Calculated properties

Task: estimate the r2SCAN result for the (110) Ba5In4Sr4 surface [I4/m] (Ba termination above In).
Answer: surface energy 0.56 J/m²